First-principles data

Crystal & Symmetry & Method & Result \\
\hline
Tb$_{5}$Zr$_{3}$Ni$_{16}$As$_{12}$ & P-62m, hexagonal & DFT-r2SCAN & 4s-projected electron count per As site in the occupied bands 1.5; occupied As 4s band center relative to the Fermi level -12.41 eV; 4p-projected electron count per As site in the occupied bands 3.9; occupied As 4p band center relative to the Fermi level -4.69 eV \\
Sr$_{2}$Ni$_{2}$Ir & Immm, orthorhombic & DFT-r2SCAN & ΔE$_{f}$ -0.1 eV atom⁻¹ \\
FrAu$_{3}$S$_{2}$ & P-3m1, trigonal & r2SCAN shifted to the HSE06 gap+SOC & calculated E$_{onset}$ − E$_{g}$ 0.06 eV; direct absorption edge (α = 10 μm⁻¹) 3.16 eV; α$_{direct}$ at λ = 589 nm 0.00 per μm; ideal solar cell efficiency η (thickness L = 0.5 μm, direct absorption) 10.3 % \\
SrTcO$_{4}$I & C2/m, monoclinic & r2SCAN+rVV10 shifted to the HSE06 gap & calculated E$_{onset}$ − E$_{g}$ 0.14 eV; direct absorption edge (α = 10 μm⁻¹) 2.47 eV; α$_{direct}$ at λ = 589 nm 0.00 per μm; ideal solar cell efficiency η (thickness L = 0.5 μm, direct absorption) 16.4 % \\
MnCoGe & Pnma & DFT-r2SCAN & mean Bader atomic volume of manganese 11.3 Å^3; mean Bader atomic volume of cobalt 12.5 Å^3; mean Bader atomic volume of germanium 15.1 Å^3 \\
Ac$_{3}$UO$_{6}$Cl$_{3}$ & P6$_{3}$/m, hexagonal & DFT-r2SCAN & ΔE$_{f}$ -3.5 eV atom⁻¹ \\
Y5Cu4Al & P4/mmm & DFT-r2SCAN & average volume per atom 21 Å³ per atom \\
Hg$_{3}$SeS$_{2}$ & Cmc2$_{1}$, orthorhombic & r2SCAN+rVV10 & ε$_{2}$^inter(0.5 eV) 3.9; ε$_{2}$^inter(0.75 eV) 3.5; ε$_{2}$^inter(1 eV) 3.2; ε$_{2}$^inter(1.25 eV) 3.1; ε$_{2}$^inter(1.5 eV) 3.0; ε$_{2}$^inter(2 eV) 3.2 \\